Calculated properties

TiSiO4 (space group Cmmm), -1% biaxial strain in the (001) plane by rigid-ion Morse (force field) -> energy relative to the unstrained cell 2.704 meV/atom, mean in-plane stress, positive in tension -4.717 GPa
AuIn3Sn4 (space group C2/m) by r2SCAN (remark: doubtful: it includes the strain energy of another functional's geometry) -> formation energy 0.08 eV/atom
Bi2FeAlO6 (space group R3) by r2SCAN (remark: not the ground state; doubtful: it includes the strain energy of another functional's geometry) -> formation energy -1.91 eV/atom
Li2SnN2 (space group P-3m1) by r2SCAN+rVV10 -> lowest optical phonon at the zone centre (negative if imaginary) 264.7 cm⁻¹